| compound | space group | system | theory | remark | result |
|---|---|---|---|---|---|
| bare (110) surface of In0.5Ga0.5As | - | etch step *InCl + HCl(g) → *InCl-Cl + H (on 1 As) (HCl splitting its H-Cl bond; once the site has reacted with 1 HCl), simulation cell of 1.46 nm² | r²SCAN+rVV10 | the alloy is an ordered stand-in | ZPE correction to the reactant adsorption energy 0.02 eV |
| GaN(10-10) terminated with one F per top Ga and one H per top N, after adsorption of 8.1 HF per nm² | - | surface area of 0.99 nm² per cell | r²SCAN+rVV10 | a rebuilt layer, which a real surface needn't reach | shift of the vacuum level from the unmodified surface, relative to the potential deep in the slab 0.48 eV |
| the second intermediate in the aqueous cleavage of the B-O bond of BF2-OSi(OH)3 (a cluster model of borosilicate glass) by HF2⁻ with NH4⁺ | - | 3 further explicit waters, etchant at 1 mol/L, its parts already together, associative path; at this point: adduct | B3LYP-D4/C-PCM | - | internuclear distance of the scissile B–O bond to the leaving group 1.518 Å |
| θ-Al2O3 | C2/m | Hf on Al's site next to interstitial H, charge +1, spin 1/2, on the Al site with 6 O at a mean 1.93 Å, about Cs symmetry, nucleus: Al with 6 O at 1.88 to 2.00 Å, 4.75 Å from the atom with the most spin | DD-PBE0 on HSE06 geometries | this charge is never the stable one; the isotropic part lacks core polarization | isotropic component of the aluminum-27 hyperfine interaction 20.1 MHz; axial part b of the aluminum-27 hyperfine interaction (A∥ = A_iso + 2b) 1.22 MHz |
| nitrided SiO2 on the (0001) and (000-1) faces of 4H-SiC | - | O atom (bonded to 2 Si at 1.61 to 1.63 Å with an angle of 171°; 2.7 Å from the defect's centre; 1.4 Å into the amorphous SiO2 from the interface at the C face (000-1) of 4H-SiC) at a C dangling bond (backed by three Si) with added F (charge 0; 0.2 Å into the 4H-SiC from the interface at the C face (000-1) of 4H-SiC) in a stack | PBEsol ΔSCF on HSE06 geometries | atoms' shifts narrowly missed their lab check; one small model of the interface | E_B(O 1s, with defect) − E_B(O 1s, same atom without defect) -0.18 eV; initial-state part of the defect-induced O 1s BE shift (same atom, with vs. without the defect) -0.22 eV; final-state term of ΔE_B(O 1s) relative to the same atom in the defect-free model 0.04 eV |
| reaction MoCp2Cl2* → MoCp2Cl* + Cl* on Mo(110) precovered with 3.4 C2H5 per nm² | - | in-plane cell area 1.75 nm² | RPBE//rev-vdW-DF2 | any barrier to entering the layer is left out | TS energy vs. gas-phase reactant 0.52 eV |
| amorphous In-Zn oxide (In:Zn = 2:1) | - | Zn atom (bonded to 4 O at 1.95 to 2.07 Å), defect-free, quenched sample 4 | LAK on r²SCAN geometries | such values missed their lab check; a learned potential made the glass | QCC C_Q for Zn-67 21.6 MHz |
| a-InGaO (In:Ga = 1:1) | - | O atom (neighbours In at 2.09 Å (which has 5 O), In at 2.10 Å (6 O), In at 2.16 Å (5 O)), undefected host, quenched structure no. 5, broadening width 1 eV, energies corrected to reproduce the experimental peak in ZnO | r²SCAN with half a core hole | such values missed their lab check; a learned potential made the glass | oxygen K-edge photoabsorption onset (defined by σ reaching 0.25 Mb) 530.88 eV; O K-edge XAS centroid (528–548 eV) 538.47 eV; O K-edge XANES peak energy (peak 1 of 4) 532.7 eV; O K-edge absorption peak energy (2nd of 4 peaks) 536.2 eV; oxygen K-edge NEXAFS peak position (3rd peak out of 4) 538.5 eV; O K-edge XAS peak position (4th of 4 peaks) 545.8 eV |
| W | Im-3m | step running along [0-11] that results from misorientation towards (100) on the (211) surface, 10-fold coordinated W atom (neighbors within 3.28 Å) on the stepped (311) surface with 7.3 Å wide terraces and unreconstructed single-layer steps | GGA-PBEsol | - | outward relaxation perpendicular to the vicinal surface relative to the bulk-terminated position -0.09 Å; mean signed deviation of bond lengths from their bulk values -1.3 %; centroid of the occupied d-projected DOS with respect to E_F -2.23 eV |
| amorphous Ga2O3 (a-Ga2O3) | - | Ga atom (neighbours O at 1.93, 1.96, 1.96, 2.01 and 2.23 Å; H at 1.64 Å; nearest metal Ga at 2.90 Å; 1.64 Å from the defect) at interstitial H (charge -1; as H on metal; nearest metals Ga at 1.6 Å, Ga at 2.0 Å, Ga at 2.7 Å, Ga at 2.9 Å and Ga at 2.9 Å) | LAK ΔSCF on r²SCAN geometries | not checked against measurements; a learned potential made the glass; usually not the lowest form at this charge; without the cell's charged background, about 0.2 eV higher per unit of positive charge | Ga 2p core-level binding energy shift relative to the Ga average in the defect-free film -0.55 eV |
| hydrogen interstitial (H_i) in amorphous In-Si oxide with In:Si = 14:1 | - | H bound to a pair of In atoms at distances of 1.85 and 1.86 Å, q = -1, no O closer to H than the one at 2.41 Å | r²SCAN | a learned potential made the glass; this method's wavenumbers just missed their lab check | harmonic ν_max of H 1750 cm^-1; q_Bader(H) -0.46 e |
| Cu2O | Pn-3m | Zn on Cu's site, charge -1, atom: Zn with 2 O at 1.98 Å and 1 Cu at 2.48 Å, part of the defect | HSE06 ΔSCF on r²SCAN geometries | such values missed their lab check, which had only other elements | Zn 2p core-level binding energy shift relative to substitutional Zn on the Cu site in charge state +1 -3.15 eV |
| a-GaZnO (Ga:Zn = 2:1) | - | Zn atom (bonded to 4 O; 3.94 Å from the defect) at an O vacancy (charge 0; the missing O was bonded to 2 Ga and 1 Zn; nearest metals Zn at 1.6 Å, Ga at 1.7 Å, Ga at 2.4 Å, Ga at 3.1 Å and Ga at 3.2 Å) | r²SCAN | such values missed their lab check; a learned potential made the glass | QCC C_Q for Zn-67 49.4 MHz; EFG tensor asymmetry 0.43 |
| Si(001) with an overlayer of Si4O5N2 | - | Si atom (bonded to 2 O at 1.58 to 1.64 Å and 2 N at 1.74 to 1.77 Å; bonded to the added O; 2.0 Å into the amorphous Si4O5N2 from the interface) at a Si dangling bond (backed by two N and one O) with added O (charge -1; 2.7 Å into the amorphous Si4O5N2 from the interface) in a stack | HSE06 ΔSCF | atoms' shifts narrowly missed their lab check; one small model of the interface; the frozen core made Si's shifts 12% too large in test molecules | E_B(Si 2p, with defect) − E_B(Si 2p, same atom without defect) -0.45 eV |
| a-SiO2 with 4.1 F atoms/nm² | - | etch step (*O)SiF3 + CF2(g) → SiF3-CF2-*O (CF2 inserting into the Si-O back bond; once the site has reacted with 2 HF), site Si initially bonded to F (1.56 Å), F (1.57 Å), F (1.57 Å) and O (1.60 Å), breaking the 1.60 Å bond, 1.45 nm² cell | HSE06-D3(BJ)//r²SCAN+rVV10 with a CCSD(T) cluster correction | not checked against measurements; one patch of a glass that a learned potential made; one site of one small amorphous model; the surface is metastable, as it has a lower form | reactant adsorption energy (negative if bound) -0.23 eV; energy of the product state with respect to the non-interacting reactants -0.05 eV |
| F-saturated Si(111) (one F bonded to each top Si atom) after 10.4 F per nm² has been adsorbed | - | reaction HF(g) → F(surface) + 1/2 H2(g), surface area of 1.15 nm² per cell | r²SCAN+rVV10 | this method missed its lab check on metals; a rebuilt layer, which a real surface needn't reach | mean reaction energy between zero coverage and this coverage -1.27 eV |
| the reaction Ti(N(CH3)2)Cl2* → TiCl2* + N(CH3)2* on Si/Ti-terminated Ti5Si3(0001) | - | - | harmonic transition-state theory on rev-vdW-DF2 | this method missed its lab check on barriers; the program warned about an electronic state | log10 of the forward rate coefficient in s⁻¹ at 200 °C 6.6; log10 of the forward rate coefficient in s⁻¹ at 300 °C 7.6; log10 of the forward rate coefficient in s⁻¹ at 400 °C 8.4; 300 °C reverse rate constant per site at unit coverages, log10(k/s⁻¹) 7.9 |
| reaction ZrCpCl3* + H* → ZrCl3* + CpH* on Si-terminated ZrSi2(021) (axes c < a < b) | - | - | rev-vdW-DF2 | this method missed its lab check; the saddle is only one stage's, and another may be higher; DFT didn't follow the whole path | barrier height from the separately adsorbed reactants 2.22 eV |
| Si substituting for one Ti atom 3.1 Å below the Si/Ti-terminated TiSi(210) surface | - | axes b < c < a, Si relaxes off the site | RPBE on rescaled rev-vdW-DF2 geometries | the same calculation in rev-vdW-DF2 missed its lab check on pure metals; a host atom moved far off its site | Si_Ti defect formation energy with chemical potentials from solid Si and solid Ti 3.18 eV; seg. energy (ref. like site at depth 5.1 Å, negative favors this site) -0.63 eV |
| NH2O⁻-mediated Ge–Si bond scission in the SiGe model cluster GeH(SiH3)2-SiH3 in water | - | direct mechanism with no adduct intermediate, 3 additional explicit waters, etchant concentration 1 mol/L | r²SCAN-D4/SMD//B3LYP-D4 | this method missed its lab check | free energy of the pre-reaction complex with respect to the isolated reactants at 25 °C 28.8 kJ/mol; ΔG(separated reactants → intermediate) at 25 °C, with the bond cleaved and a new substituent on the central atom 124.8 kJ/mol; free energy of the second transition state (Ge–O bond formation and hydrogen transfer) with respect to the isolated reactants at 25 °C 130.4 kJ/mol; ΔG(separated reactants → product complex) at 25 °C 44.7 kJ/mol |
| a-InZnO (In:Zn = 1:5) | - | O atom (bonded to 4 Zn; 3.57 Å from the defect) at an O vacancy holding one H (charge -1; as H on metal; the missing O was bonded to 4 Zn; nearest metals Zn at 1.7 Å, Zn at 1.8 Å, Zn at 1.9 Å, Zn at 2.1 Å and Zn at 3.2 Å) | r²SCAN | such values missed their lab check; a learned potential made the glass; it may ionize in a larger cell; metals trap two of the electrons, and in HSE06 such forms are almost never as stable as charge +1 | ¹⁷O NMR quadrupolar coupling parameter C_Q -1.61 MHz; EFG tensor asymmetry 0.74 |
| clean (-111)-oriented monoclinic ZrO2 surface | - | O atom (in C12H10Co2O6; bonded to C, and to Zr of the surface; O-C 1.15 Å, O-surface Zr 2.55 Å) of reacted dicobalt hexacarbonyl tert-butylacetylene (rearranged), surface coverage 0.75 nm⁻² | HSE06 ΔSCF on r²SCAN+rVV10 geometries | its lab check passed, but had no case like this; other products may be lower; less sure, as electrons probably drifted into a level that the hole pulls down | binding energy E_b of the oxygen 1s level with respect to the vacuum level of the surface without adsorbates (calibrated to one measured line) 539.34 eV; O 1s relative binding energy (substrate line set to zero) 4.16 eV |
| OH⁻-mediated In–P bond scission in the InP model cluster In(OH)2(H2O)-PH2 in water | - | explicit solvation +6 H2O, 1 M etchant, an alternative to the best path found, hydrolysis mechanism | LC-ωPBE-D3(BJ)/SMD//B3LYP-D4 | this method missed its lab check; the metal has fewer neighbors than in many solids, so may react far more easily than its film; the metal may hold too few waters; ωB97M-V's barriers on metals are below measured ones | largest free energy barrier at 25 °C measured from the reactants or any preceding minimum 96.8 kJ/mol |
| HfO2 (monoclinic, P21/c) with an overall Y cation-site occupancy of 12.5%, a compensating O-site vacancy fraction of 3.12% and dopants filling in sequence consecutive cation planes parallel to the polar phase's ac plane | - | relaxed lattice, Hf28Y4O62 simulation cell | GGA-PBEsol | - | average clamped static dielectric constant 18.0; smallest principal component of the clamped static dielectric tensor 15.5; intermediate principal static dielectric constant at constant strain 18.9; largest principal low-frequency dielectric constant, clamped (fixed strain) 19.6 |